DFT results

formula, space group, case, method, remark, smallest-magnitude principal value of the ⁶⁹Ga hyperfine tensor [MHz], middle principal value of A(⁶⁹Ga) by magnitude [MHz], largest-magnitude principal value of the ⁶⁹Ga hyperfine tensor [MHz]
wurtzite gallium nitride, P63mc, "Cd_Ga-F_i pair, charge -1, spin 1/2, about C1 symmetry, nucleus: Ga with 4 N at 1.88 to 1.95 Å, 1.88 Å from the atom with the most spin", HSE06, the isotropic part lacks core polarization, -107, -124, -126
monoclinic gallium oxide, -, "C_O-Ca_Ga pair, charge 0, spin 1/2, on the O site with 3 Ga at a mean 1.91 Å and the Ga site with 6 O at a mean 2.00 Å, about C1 symmetry, nucleus: Ga with 5 O at 1.99 to 2.08 Å and 1 C at 2.06 Å, 2.06 Å from the atom with the most spin", HSE06, the isotropic part lacks core polarization, -41.5, -57.4, -61.3